InGaAl2O6 [Cm] | DFT (PBE) | average distance d_avg from Al to the 4 nearest atoms 1.878 Å
Al2In2AsSb3 [Cmm2] | DFT (PBEsol) | average distance d_avg from Al to the 4 nearest atoms 2.631 Å
ScInAlN3 [Cm] | DFT (PBEsol) | average distance d_avg from Al to the 4 nearest atoms 1.925 Å
AlGa2PAs2 [P1] | DFT (PBEsol) | average distance d_avg from Al to the 4 nearest atoms 2.425 Å
Al3InP2As2 [Fmm2] | DFT (PBE) | average distance d_avg from Al to the 4 nearest atoms 2.438 Å
Hg2AlIn3Te8 [C2] | DFT (PBEsol) | average distance d_avg from Al to the 4 nearest atoms 2.647 Å | average distance d_avg from In to the 4 nearest atoms 2.801 Å
Al3Ga3As2Sb4 [C222] | DFT-LDA | average distance d_avg from Al to the 4 nearest atoms 2.573 Å
AlGa3O6 [Cm] | DFT (PBEsol) | average distance d_avg from Al to the 4 nearest atoms 1.900 Å | average distance d_avg from Ga to the 4 nearest atoms 1.884 Å
In4AlGaAs6 [C222] | DFT (PBE) | average distance d_avg from Al to the 4 nearest atoms 2.520 Å
AlScO3 [C2/m] | DFT (PBEsol) | average distance d_avg from Al to the 4 nearest atoms 1.787 Å
ScAl3O6 [Cm] | DFT (PBEsol) | average distance d_avg from Al to the 4 nearest atoms 1.881 Å
AlIn2GaTe4 [I222] | DFT (PBEsol) | average distance d_avg from Al to the 4 nearest atoms 3.326 Å
ScInAl2N4 [Pm] | DFT (PBE) | average distance d_avg from Al to the 4 nearest atoms 1.935 Å
AlGaSbBi [I212121] | DFT (PBE) | average distance d_avg from Al to the 4 nearest atoms 2.741 Å
Sc4AlGaN6 [Cm] | DFT (PBEsol) | average distance d_avg from Al to the 4 nearest atoms 1.948 Å | average distance d_avg from Ga to the 4 nearest atoms 1.996 Å
Ga3AlN4 [Cm] | DFT (r2SCAN) | average distance d_avg from Al to the 4 nearest atoms 1.901 Å
Al6S7 [P21/m] | DFT (PBEsol) | average distance d_avg from Al to the 4 nearest atoms 2.461 Å
ScGaAl2N4 [Pm] | DFT (r2SCAN) | average distance d_avg from Al to the 4 nearest atoms 1.926 Å
Ga6AlInP8 [Pm] | DFT (PBE) | average distance d_avg from Al to the 4 nearest atoms 2.375 Å | average distance d_avg from In to the 4 nearest atoms 2.519 Å
GaAl4BAs6 [Cm] | DFT (PBE) | average distance d_avg from Al to the 4 nearest atoms 2.464 Å | average distance d_avg from B to the 4 nearest atoms 2.223 Å
β-AlGaO3 | DFT (PBEsol) | average distance d_avg from Al to the 4 nearest atoms 1.891 Å | average distance d_avg from Ga to the 4 nearest atoms 1.845 Å
AlInB6N8 [Cm] | DFT (PBEsol) | average distance d_avg from Al to the 4 nearest atoms 1.917 Å | average distance d_avg from In to the 4 nearest atoms 2.063 Å
Al5InAs4Sb2 [C222] | DFT (PBEsol) | average distance d_avg from Al to the 4 nearest atoms 2.546 Å